rhombohedral Ag$_{3}$As$_{2}$CsRb$_{2}$ in R$\bar{3}$m, neutral rubidium-on-cesium antisite (RbCs), 32-atom simulation cell, with respect to the elemental phases by HSE06 (remark: doubtful: it includes the strain energy of another functional's geometry) → defect formation energy 0.12 eV
tetragonal ordered Mg$_{0.4}$Zn$_{0.6}$S in I$\bar{4}$m2, neutral oxygen interstitial defect (O$_{i}$), 50-atom simulation cell, with respect to the elemental phases by LDA (remark: doubtful: it includes the strain energy of another functional's geometry) → defect formation energy -1.04 eV
SrAuSbSe3 in P21/m, neutral Sb vacancy, 24-atom cell, from the pure elements by r²SCAN → defect formation energy 2.24 eV
orthorhombic S$_{2}$TeZn$_{3}$ in Imm2, neutral missing tellurium atom (VTe), 30-atom simulation cell, with respect to the elemental phases by PET-OMat-S+D3(BJ) (machine-learned potential) → defect formation energy 2.54 eV
rhombohedral As$_{4}$In$_{7}$PSb$_{2}$ in R3m, neutral arsenic-on-indium antisite (AsIn) (site 3 of 7), 42-atom simulation cell, with respect to the elemental phases by BEEF-vdW (remark: doubtful: it includes the strain energy of another functional's geometry) → defect formation energy 0.95 eV
orthorhombic InO$_{4}$Ta in Cmmm, neutral missing oxygen atom (VO) (next to 1 In and 2 Ta), 24-atom simulation cell, with respect to the elemental phases by r²SCAN (remark: doubtful: it includes the strain energy of another functional's geometry) → defect formation energy 4.98 eV
Ta2O5 in Pbam, neutral O vacancy (site 1 of 3), 28-atom cell, O-rich by r²SCAN → defect formation energy 6.26 eV
trigonal As$_{2}$Cu$_{2}$Hf in P$\bar{3}$m1, neutral lithium interstitial defect (Li$_{i}$), 30-atom simulation cell, with respect to the elemental phases by HSE06 (remark: doubtful: it includes the strain energy of another functional's geometry) → defect formation energy -0.35 eV
trigonal Pt$_{5}$SSe$_{8}$Te in P3m1, neutral selenium-on-platinum antisite (SePt) (site 1 of 5), 45-atom simulation cell, with respect to the elemental phases by HSE06+D3(BJ) (remark: doubtful: it includes the strain energy of another functional's geometry) → defect formation energy 2.05 eV
YZr2Cu9 in R-3m, neutral Cu vacancy (site 3 of 3), 36-atom cell, from the pure elements by PET-OMAD-S (machine-learned potential) → defect formation energy 1.40 eV
rhombohedral In$_{3}$Mg$_{2}$ in R$\bar{3}$m, neutral indium-on-magnesium antisite (InMg), In-rich limit, 35-atom supercell by PET-MAD-S 1.6 (machine-learned potential) (remark: doubtful: it relaxed to a cell whose proportions differ from the given one's by over 8%) → defect formation energy -0.01 eV
tetragonal BCrZr in P4/nmm, neutral missing chromium atom (VCr), 24-atom simulation cell, with respect to the elemental phases by LAK (remark: doubtful: it includes the strain energy of another functional's geometry) → defect formation energy 2.43 eV
trigonal Au$_{2}$CuNi$_{3}$Sn$_{6}$ in P$\bar{3}$m1, neutral missing gold atom (VAu), 36-atom simulation cell, with respect to the elemental phases by HSE06 (remark: doubtful: it includes the strain energy of another functional's geometry) → defect formation energy 1.20 eV
Sr4CaAl9 in R-3m, neutral O interstitial, 28-atom cell, from the pure elements by MACE-MPA-0 (machine-learned potential) → defect formation energy -4.77 eV
rhombohedral BaBi$_{3}$Pd$_{2}$ in R$\bar{3}$m, neutral carbon interstitial defect (C$_{i}$), 24-atom simulation cell, with respect to the elemental phases by PET-MAD-S 1.6 (machine-learned potential) → defect formation energy 5.01 eV
orthorhombic MoNbS$_{8}$W$_{2}$ in Pmm2, neutral niobium interstitial (Nb$_{i}$), 24-atom simulation cell, with respect to the elemental phases by rev-vdW-DF2 (remark: doubtful: the cells may differ in a second way, such as a distortion that only some of them made, so their differences needn't come from the stated change) → defect formation energy 0.08 eV
WMo2SnS8 in P-6m2, neutral S vacancy (site 3 of 4), 48-atom cell, from the pure elements by rVV10 → defect formation energy 3.39 eV
triclinic MoSe$_{5}$Te$_{3}$W$_{3}$ in P1, neutral selenium-on-tellurium antisite (SeTe) (next to 3 W), 24-atom simulation cell, with respect to the elemental phases by MACE-MPA-0 (machine-learned potential) (remark: doubtful: it includes the strain energy of another functional's geometry) → defect formation energy -0.76 eV
orthorhombic Br$_{3}$CsCu in C222$_{1}$, neutral missing cesium atom (VCs) (18-fold site), 40-atom simulation cell, with respect to the elemental phases by PET-OMat-S (machine-learned potential) → defect formation energy 4.05 eV
trigonal Hf$_{3}$Se$_{4}$Te$_{4}$Ti in P3m1, neutral missing tellurium atom (VTe) (site 1 of 4), 36-atom simulation cell, with respect to the elemental phases by BEEF-vdW (remark: doubtful: it includes the strain energy of another functional's geometry) → defect formation energy 1.47 eV
triclinic Ca$_{3}$LaPt$_{8}$ in P1, neutral missing calcium atom (VCa) (next to 3 Ca, 1 La and 12 Pt), 36-atom simulation cell, with respect to the elemental phases by GGA-PBEsol → defect formation energy 2.42 eV
triclinic HfS$_{6}$Se$_{2}$Zr$_{3}$ in P1, neutral lithium interstitial defect (Li$_{i}$), 24-atom simulation cell, with respect to the elemental phases by r2SCAN+D3(BJ)-ATM (remark: doubtful: it includes the strain energy of another functional's geometry) → defect formation energy -1.88 eV
Mg4IrRh3 in R-3m, neutral Ir vacancy, 32-atom cell, from the pure elements by r²SCAN → defect formation energy 0.83 eV
monoclinic Pt$_{2}$Se$_{8}$SnTa in Pm, neutral tantalum-on-platinum antisite (TaPt) (site 1 of 2), 24-atom simulation cell, with respect to the elemental phases by rVV10 → defect formation energy -0.74 eV